SevenNet-0 (machine-learned potential) run on monoclinic HfN7Nb4Ta2 [C2/m] finished: shear modulus (VRH average) = 96.03 GPa, Young's modulus (Voigt–Reuss–Hill average) = 260.9 GPa, Poisson's ratio (Hill) = 0.359, polycrystalline longitudinal sound velocity = 6.358 km/s, aggregate shear-wave velocity VS = 2.985 km/s, θD from elastic constants = 448.2 K
Stillinger-Weber (force field) run on trigonal Cd4S3Se3Zn2 [P3m1] finished: shear modulus (VRH average) = 36.67 GPa, Young's modulus (Voigt–Reuss–Hill average) = 92.59 GPa, stiffness matrix element C11 = 116.4 GPa, stiffness matrix element C12 = 42.09 GPa, stiffness matrix element C13 = 36.61 GPa, stiffness matrix element C33 = 120.9 GPa
DFT-PBE run on LiNbO3-type magnesium titanium trioxide finished: shear modulus (VRH average) = 76.93 GPa, Young's modulus (Voigt–Reuss–Hill average) = 198.2 GPa, stiffness matrix element C11 = 298.8 GPa, stiffness matrix element C12 = 116.5 GPa, stiffness matrix element C13 = 83.94 GPa
MACE-MPA-0 (machine-learned potential) run on cubic Fe3NTi [Pm-3m] finished: shear modulus (VRH average) = 82.63 GPa, Young's modulus (Voigt–Reuss–Hill average) = 218.8 GPa, stiffness matrix element C11 = 311.4 GPa, stiffness matrix element C12 = 155.0 GPa, stiffness matrix element C44 = 85.71 GPa
PET-OMat-S (machine-learned potential) run on Fe2NiSn [Ama2] finished: shear modulus (VRH average) = 65.74 GPa, Young's modulus (Voigt–Reuss–Hill average) = 165.6 GPa
PET-OMAD-S (machine-learned potential) run on Sc7InN8 [C2/m] finished: shear modulus (VRH average) = 144.8 GPa, Young's modulus (Voigt–Reuss–Hill average) = 348.9 GPa
Stillinger-Weber (force field) run on trigonal Cd3HgSe3Te [P3m1] finished: shear modulus (VRH average) = 24.34 GPa, Young's modulus (Voigt–Reuss–Hill average) = 62.66 GPa, stiffness matrix element C11 = 80.98 GPa, stiffness matrix element C12 = 32.38 GPa, stiffness matrix element C13 = 31.14 GPa, stiffness matrix element C33 = 90.61 GPa
GFN1-xTB (tight binding) run on orthorhombic Ge3Si2Sn [C222_1] finished: shear modulus (VRH average) = 33.59 GPa, Young's modulus (Voigt–Reuss–Hill average) = 87.65 GPa, maximum zone-centre phonon frequency ω_max of the modelled cell = 354.0 cm^-1, energy relative to the C222 ordering = -5.974 meV atom⁻¹, Poisson's ratio (Hill) = 0.305, HV (empirical estimate) = 5.072 GPa
MACE-MPA-0 (machine-learned potential) run on trigonal C7GeSi6Sn2 [P3m1] finished: shear modulus (VRH average) = 59.34 GPa, Young's modulus (Voigt–Reuss–Hill average) = 154.6 GPa, stiffness matrix element C11 = 262.7 GPa, stiffness matrix element C12 = 79.99 GPa, stiffness matrix element C13 = 91.70 GPa, stiffness matrix element C33 = 153.8 GPa
SevenNet-l3i5 (machine-learned potential) run on ZrHf3O8 [Cm] finished: shear modulus (VRH average) = 47.98 GPa, Young's modulus (Voigt–Reuss–Hill average) = 131.1 GPa, Poisson's ratio (Hill) = 0.366, polycrystalline longitudinal sound velocity = 5.689 km/s, aggregate shear-wave velocity VS = 2.612 km/s, θD from elastic constants = 356.5 K
PET-OMat-S (machine-learned potential) run on fcc elemental iron [Fm-3m] (remark: not the ground state) finished: shear modulus (VRH average) = 99.24 GPa, Young's modulus (Voigt–Reuss–Hill average) = 226.5 GPa, stiffness matrix element C11 = 164.6 GPa, stiffness matrix element C12 = 75.45 GPa, stiffness matrix element C44 = 168.2 GPa, Poisson's ratio (Hill) = 0.141; vs expt.: Young's modulus 120 GPa (austenite (fcc), 1185 K, dynamic technique), C11 154 GPa (γ (fcc), single crystal, 1428 K, adiabatic, approximate), C12 122 GPa (fcc, 1428 K), C44 77 GPa (fcc, 1428 K); Fe (α bcc, Im-3m): shear modulus 82 GPa; Fe (α, bcc, Im-3m): Poisson's ratio 0.29
SevenNet-l3i5 (machine-learned potential) run on trigonal Cu2HgO4Si [P-3m1] finished: shear modulus (VRH average) = 18.74 GPa, Young's modulus (Voigt–Reuss–Hill average) = 53.92 GPa, stiffness matrix element C11 = 165.9 GPa, stiffness matrix element C12 = 122.4 GPa, stiffness matrix element C13 = 118.8 GPa, stiffness matrix element C33 = 311.7 GPa